First-principles data

DFT-r2SCAN gives AlPt2Cd [P4/mmm] a bulk modulus of 173 GPa.
DFT-r2SCAN predicts that PtRuSc2 [Fm-3m] has a bulk modulus of 159 GPa.
DFT-r2SCAN predicts that Co2TaMg [Fm-3m] has a bulk modulus of 173 GPa.
MACE-MPA-0 (machine-learned potential) predicts that BiPbAu [Fddd] has a bulk modulus of 56 GPa.
PET-OMat-S (machine-learned potential) predicts that ZnHg2MgTe4 [R3m] has a bulk modulus of 35 GPa.
GFN1-xTB (tight binding) predicts that WPt7 [I4/mmm] has a bulk modulus of 187 GPa.
DFT-r2SCAN gives AlTaZr [P63/mmc] a bulk modulus of 144 GPa.
DFT-r2SCAN gives TiNi4Si3 [Cmm2] a bulk modulus of 183 GPa.
SevenNet-0 (machine-learned potential) gives Al9Cu4Rh2 [P-3m1] a bulk modulus of 116 GPa.
PET-OMAD-S (machine-learned potential) gives Ga2Os2LaC [P4/mmm] a bulk modulus of 163 GPa.
PET-MAD-S 1.6+D3(BJ) (machine-learned potential) predicts that Cd3BeS2Se2 [R3m] has a bulk modulus of 60 GPa.
SevenNet-0 (machine-learned potential) gives WRuO4 [I41md] a bulk modulus of 232 GPa.
PET-OMat-S (machine-learned potential) predicts that Cu4Zn2Ru [R3m] has a bulk modulus of 134 GPa.
DFT-PBEsol predicts that MnCo [P4/mmm] has a bulk modulus of 249 GPa.
PET-OMAD-S (machine-learned potential) predicts that Ti4CdSiC2 [P-6m2] has a bulk modulus of 132 GPa.
PET-OMAD-S (machine-learned potential) gives Pb3SnMg4Sr4 [Pm] a bulk modulus of 34 GPa.